Sr₂Au₄InGa₃ [P-4m2, #115], neutral vacant Sr site, 30-atom cell, from the pure elements by DFT-HSE06 (remark: doubtful: it includes the strain energy of another functional's geometry) => defect formation energy 3.3 eV
Pd₆Au₅Al [Immm, #71] by DFT-r2SCAN => density of states within about 0.4 eV of the Fermi level 0.350 states/eV per atom
ScInZnSe3 [P21/m], (001) surface, 9.7 Å film by N12 (remark: doubtful: it includes the strain energy of another functional's geometry) => surface energy 0.3 J/m²
(010)-oriented Mg₂Cd₃S₂Se₃ surface [Cm, #8], 8.4 Å film by HISS => calculated band gap 3.4 eV
SrTiVO₅ [C2/c, #15], Ba substitutional on Sr, 1 in 4 by AM05 => net spin moment of the cell 3.996 μB
(110)-oriented zinc-blende indium monophosphide surface, 10.4 Å film by DFT-HSE06 => mean distance to the nearest neighbour 2.533 Å, distance between the film's outermost nuclei 8.766 Å, shortest distance between two atoms 2.509 Å
Zr₄Ag [I4/mmm, #139] by DFT-PBEsol => energy of formation -0.1 eV per atom
ordered Li₂Te₀.₂₅S₀.₇₅ [Pm-3m, #221] by DFT (LDA) => hole mass (harmonic mean over directions) 0.598 m_e
(110)-oriented TaPt₂ surface [I4/mmm, #139], 11.9 Å film by DFT-PBEsol => surface energy 2.0 J/m²
Ba₃Zn₂Ge₄, thin film exposing the (110) face, about 8 Å thick (on the ordered crystal's own axes) by DFT-PBEsol => density of states within about 0.2 eV of the Fermi level 0.586 states/eV per atom
(10-10)-oriented CoPt₂Cu surface [R-3m, #166], 7.8 Å film by DFT-PBEsol => density of states within about 0.2 eV of the Fermi level 0.969 states/eV per atom, spin polarisation near the Fermi level -53.45 %, largest spin moment on one atom 2.034 μB
Ru₃PtGa₄ [R-3m, #166], Ge substitutional on Ga (14-fold site), 1 in 16 by DFT-r2SCAN => density of states within about 0.4 eV of the Fermi level 0.294 states/eV per atom
CrPd₂Au [P4/mmm, #123], neutral Au-on-Pd antisite defect, 32-atom cell, from the pure elements by DFT-r2SCAN => defect formation energy 0.1 eV
(11-20)-oriented Ba₂CuZn surface [R3m, #160], 6.7 Å film by vdW-DF => calculated band gap 0.0 eV
Bi2Sb2S3Te3 [Pm], sheet, 1 layer by HSE06+D3(BJ) => ionization potential 5.6 eV
ordered Si₂Se₀.₅S₀.₅ [P-1, #2] by r²SCANh => calculated band gap 0.7 eV
Bi₄STeSe₄ [Cm, #8] by r²SCAN+D3(BJ) => energy of formation -0.4 eV per atom
(100)-oriented HfNbPd surface [P4/nmm, #129], 8.5 Å film by DFT (LDA) => density of states within about 0.2 eV of the Fermi level 0.859 states/eV per atom
Sc₃Bi₂Se [C2/m, #12], Pb substitutional on Bi (site 2 of 3), 1 in 12 by r²SCAN+SOC (remark: doubtful: it includes the strain energy of another functional's geometry) => substitution energy 0.3 eV
Ruddlesden-Popper Ba₂ZrO₄, Ag substitutional on Zr, 1 in 5 by WC (remark: doubtful: it includes the strain energy of another functional's geometry) => substitution energy 11.4 eV
(100)-oriented SrInN surface [P4/nmm, #129], 9.6 Å film by vdW-DF2 => work function 2.9 eV
TaRu, (010) film, about 10 Å thick by DFT-r2SCAN => density of states within about 0.2 eV of the Fermi level 0.739 states/eV per atom
Ru₃CoNiAl₅ [P4mm, #99], neutral vacant Ru site (next to 8 Al, 1 Co and 5 Ru), 40-atom cell by r²SCAN+rVV10 => density of states within about 0.4 eV of the Fermi level 0.482 states/eV per atom
Hf5Mn4Ga [P4/mmm], (110) surface, 4.5 Å film by DFT-PBEsol => calculated band gap 0.0 eV